{"formula": "β-GaAlO3", "sg": "C2/m", "xc": "GGA-PBE", "average distance d_avg from Al to the 6 nearest atoms [angstrom]": 1.947}
{"formula": "Sc2AlN3", "sg": "No. 12", "xc": "GGA-PBEsol", "average distance d_avg from Al to the 6 nearest atoms [angstrom]": 2.143}
{"formula": "YScAl2N4", "sg": "No. 65", "xc": "GGA-PBE", "average distance d_avg from Al to the 6 nearest atoms [angstrom]": 2.237}